Simulation summary

| Compound | Case | Method | Net Bader charge on the adsorbate [e] | Vacuum level shift on adsorption [eV] |
|---|---|---|---|---|
| CF2 adsorbed on fluorinated α-Al2O3(0001), with 15.3 bridging F per nm² | coverage 0.73 per nm², intact | r2SCAN+rVV10 | 0.01 | 0.02 |